Calculations on C16H6O10Ti2 (I4122, no. 98) (at 300 K) with r2SCAN+rVV10 yield a phonon frequency below which 90% of the heat is carried of 333 1/cm.
With r2SCAN with spin–orbit coupling, we obtain for polar lithium osmate an osmium orbital moment m_orb for S ∥ c of -0.045 Bohr magnetons and an osmium orbital moment m_orb for S ∥ a of -0.058 Bohr magnetons.
With r2SCAN, we obtain for cristobalite-type phosphorus oxynitride (I212121, no. 24) an rms atomic displacement of phosphorus per Cartesian direction at 298 K of 0.063 Å, an rms atomic displacement of oxygen per Cartesian direction at 298 K of 0.081 Å and an rms atomic displacement of nitrogen per Cartesian direction at 298 K of 0.084 Å.
With r2SCAN with HSE06 band edges, we obtain for a Cl_O center in t-lanthanum niobate (in the growth that favours it most) (remark: further charges may be stable) an E_form at the VBM (q = +1) of -2.15 eV.